DFT results

PBEsol (partly with r2SCAN force constants) + T-matrix and Boltzmann transport gives a Fe substitutional on C (Fe_C) in 3C-SiC (q = +2, spin moment 2 μB, Fe relaxed off-site into an interstitial-vacancy-like configuration, defect density 1e20 cm⁻³, without phonon-carrier scattering) (remark: the same calculation in r2SCAN missed its lab check on dopants that give free carriers; leaves out scattering by the defect's spin or reorientation; may not be converged in the phonon mesh; from a small supercell, whose images affect the defect strongly; rough, as it relaxed to another structure than r2SCAN's; that move may be an artifact of one k-point; rough, as its distortion may be an artifact of one k-point; sensitive to a small gap between the defect's levels) a LTC at 300 K with the defect modelled solely by its mass difference ΔM of 258 W/(m·K).